First-principles data

Cr2TcO6 in P-31m by r2SCANh => volume 10 Å³/atom
Cs3BaInSn3 in C2/c, (001) facet by r²SCAN => surface energy 0.2 J/m2
Cu2Ru2O5 in Pna2_1 by r²SCAN => density 7.22 g/cm³, energy above competing phases 171 meV/atom, cohesive energy 4.64 eV/atom, states at Fermi level 0.11 per eV per atom
Cs2HgMnCl6 in I4/mmm by HSE06 => net moment 0.0 μB/atom
LiBeGe14Bi in F-43m, (100) facet by r²SCAN => surface energy 0.9 J/m2
LaNbV2Se5 in P1 by r2SCAN+rVV10 => largest atomic moment 2.31 μB, magnetisation 0.00 T, size of the spin polarisation at Fermi level 18 %, lead of parallel spins over the best other order -255 meV per magnetic atom
SrHgSb2O7 in Imma by DD-r2SCANH with spin-orbit coupling => calculated band gap 3.6 eV
LaBiO2 in C2/m by r2SCAN+rVV10 => volume 20 Å³/atom